Formula	Space group	Functional	Remark	ΔE_mix vs. P4mm Ag4TeSe and P4mm Au4TeSe [meV/atom]
Ag2Au2TeSe	Cmm2	r2SCAN+rVV10	doubtful: it includes the strain energy of another functional's geometry	-41.61
Ag3 Au1 Se1 Te1	#8	r2SCAN+rVV10	doubtful: it includes the strain energy of another functional's geometry	-19.54